Simulation summary

Crystal & System & Theory & Remark & E_seg relative to the most stable site in bulk Ru, averaged per solute atom (negative if bound) [eV] \\
\hline
70° asymmetric grain boundary (10 6̄ 4̄ 1)/(8 6̄ 2̄ 9̄) containing O solute atoms in close-packed hexagonal Ru & lowest arrangement found, 1.99 solute atoms per nm² & GGA-PBEsol & not checked against measurements; the solute changed the boundary's structure & -2.80 \\